[ωB97X-D3(BJ)] gaseous SiHMe2⁻, singlet, anion of: hydridodimethylsilicon: ZPE = 2.155 eV
[ωB97X-D3(BJ)] gaseous Pd(allyl)(NH2)⁻, doublet, anion of: (allyl)(amido)palladium: ZPE = 2.507 eV
[ωB97X-D3(BJ)] gaseous W(NtBu)⁻, quartet, anion of: (tert-butylimido)tungsten: ZPE = 3.412 eV
[ωB97X-D3(BJ)] gaseous Ta(NEt)I3, name: (ethylimido)triiodotantalum: ZPE = 2.006 eV
[ωB97X-D3(BJ)] gaseous AlH(NCO)⁻, singlet, anion of: hydrido(isocyanato)aluminium: ZPE = 0.482 eV, lowest harmonic vibrational frequency = 77 cm⁻¹, highest normal-mode frequency (harmonic) = 2320 cm⁻¹
[ωB97X-D3(BJ)] gaseous MoCp⁻, septet, anion of: (cyclopentadienyl)molybdenum: ZPE = 2.234 eV
[ωB97X-D3(BJ)] gaseous TiI2, name: titanium diiodide: ZPE = 0.035 eV
[ωB97X-D3(BJ)] gaseous TiCl(NH2)3⁺, doublet, cation of: triamidochlorotitanium: ZPE = 2.071 eV